## orthorhombic ordered Al<sub>0.5</sub>In<sub>0.5</sub>P<sub>0.25</sub>As<sub>0.25</sub>Sb<sub>0.5</sub> (Fmm2, no. 42)
DFT-LDA results
maximum zone-centre vibrational frequency of the computational cell: 368.7 cm^-1
enthalpy of mixing ΔH<sub>mix</sub> from the I-42m end members In<sub>4</sub>PAsSb<sub>2</sub> and Al<sub>4</sub>PAsSb<sub>2</sub>: 9.129 meV per atom

## monoclinic ordered Sn<sub>0.25</sub>Si<sub>0.375</sub>Ge<sub>0.375</sub> (Cm, no. 8)
DFT (PBEsol) results
maximum zone-centre vibrational frequency of the computational cell: 371.8 cm^-1
enthalpy of mixing ΔH<sub>mix</sub> from the Imm2 end members SnSi<sub>3</sub> and SnGe<sub>3</sub>: 11.26 meV per atom

## cubic CuAgP (F-43m, no. 216)
PET-MAD-S 1.6 (machine-learned potential) results
maximum zone-centre vibrational frequency of the computational cell: 302.6 cm^-1
enthalpy of mixing ΔH<sub>mix</sub> from the Fm-3m end members Cu<sub>2</sub>P and Ag<sub>2</sub>P: 89.45 meV per atom

## triclinic BeGa<sub>2</sub>Te<sub>3</sub>Se (P1, no. 1)
HSE06 hybrid DFT results
maximum zone-centre vibrational frequency of the computational cell: 469.9 cm^-1

## monoclinic Cs<sub>3</sub>RbAuI<sub>2</sub>Cl (Pm, no. 6)
r2SCAN meta-GGA results
maximum zone-centre vibrational frequency of the computational cell: 105.4 cm^-1
enthalpy of mixing ΔH<sub>mix</sub> from the P2/m end members Rb<sub>4</sub>AuI<sub>2</sub>Cl and Cs<sub>4</sub>AuI<sub>2</sub>Cl: 4.352 meV per atom

## orthorhombic Ti<sub>2</sub>Cu (Fmmm, no. 69)
MACE-MPA-0 (machine-learned potential) results
maximum zone-centre vibrational frequency of the computational cell: 283.8 cm^-1

## monoclinic PdPtAgS<sub>3</sub> (C2/m, no. 12)
optB88-vdW results
maximum zone-centre vibrational frequency of the computational cell: 332.6 cm^-1

## hexagonal SrAg<sub>3</sub>Al<sub>2</sub> (P6/mmm, no. 191)
HSE06 hybrid DFT results
maximum zone-centre vibrational frequency of the computational cell: 278.3 cm^-1